DFT results

formula	system	functional	remark	lower bound on log10 of the TaN(100):SiO2 uptake-rate ratio at 150 °C	upper limit of log10 of the uptake rate on TaN(100) over that on SiO2 at 150 °C
bare cubic TaN(100), distorted versus amorphous SiO2 with 4.1 OH per nm²	initial uptake of Hf(NO3)4 with no inhibitor, precursor at 10 Pa	transition-state theory on optB88-vdW//r2SCAN+rVV10 (no better than guessing on published processes)	r2SCAN+rVV10 missed its lab check on sticking probabilities; first steps on ideal surfaces, not a film's selectivity; one patch of a glass that a learned potential made; the limits are for a further step that takes 1 s or no time; the slab has a lower form; this approach missed its lab check on selectivity; uptake on TaN(100) may be too high	0.0	1.5